crystal	case	theory	remark	result
amorphous SiO₂ film surface with an areal OH density of 4.1/nm²	reaction O-H* + Ru(acac)2(CO)2 → O-Ru(acac)(CO)2* + Hacac (Ru(acac)2(CO)2 = bis(acetylacetonato)dicarbonylruthenium) at a full inhibitor layer of acetic acid (bound by AcOH + OH* → C2H3O2* + H2O; 3.4 per nm²), 1.45 nm² surface unit cell	rev-vdW-DF2//r2SCAN+rVV10	not checked against measurements; crowded by its periodic images; from a constrained structure, not a true saddle; one patch of a glass that a learned potential made; other bonds change too; the slab has a lower form	ETS − EIS, with the adsorbed state as initial state (IS) 2.27 eV
(2×1)-reconstructed Si(100) carrying one H on every dimer atom	etch step (*Si)2(*SiH)SiH + Cl2(g) → (*Si)(*SiH)SiHCl + *SiCl (Cl2 breaking the Si-Si back bond), surface unit cell of 1.18 nm²	HSE06-D3(BJ)//r2SCAN+rVV10	r2SCAN+rVV10 missed its lab check on barriers; a lower path may exist; other bonds change too; the saddle covers only part of the step	forward activation barrier starting from the adsorbed reactant 0.67 eV; transition-state energy relative to the separated reactants 0.38 eV; energy barrier for the back reaction 2.51 eV; effective activation energy Ea,eff (largest uphill climb from any state to a later one) 0.67 eV
H/Si(110) surface, H-covered everywhere but the reaction site	reaction GeH3* + H* → GeH2* + H2(g) (elimination from an adsorbed fragment; the group's H leaves with the other site's H) at two bonded surface atoms (Ge-GeH3 and Ge-H), surface cell area 1.25 nm²	HSE06-D3(BJ)//r2SCAN+rVV10	not checked against measurements; may be too high, as the path was followed without spin	ΔE‡ 1.98 eV